Compound & System & Functional & Remark & Result \\
\hline
Cu(111) (clean surface) & B atom (in BCl2; bonded to 2 Cl, and to 3 Cu of the surface) of the adsorbed product of the step BCl3 → BCl2* + Cl*, surface coverage 1.14 nm⁻² & RPBE ΔSCF on r2SCAN+rVV10 geometries & not checked against measurements; the product may have lower forms & shift in B 1s core ionisation energy (binding energy plus adsorbate-free surface work function) relative to boron attached to 3 Cl in BCl$_3$ gas -4.81 eV \\
Ir(111) (clean surface) & B atom (bonded to 3 C, and to 3 Ir of the surface) of intact adsorbed BMe3, surface coverage 0.98 nm⁻² & r2SCAN ΔSCF on r2SCAN+rVV10 geometries & not checked against measurements; at best metastable, as a reacted form is lower & core-level B 1s binding-energy shift (relative to B bonded to 3 C in gaseous BMe3, after adding the adsorbate-free surface's work function) -1.29 eV; initial-state part of the B 1s shift (relative to B bonded to 3 C in gaseous BMe3, after adding the adsorbate-free surface's work function) 2.28 eV; final-state (screening) part of the B 1s shift (relative to B bonded to 3 C in gaseous BMe3, after adding the adsorbate-free surface's work function) -3.57 eV \\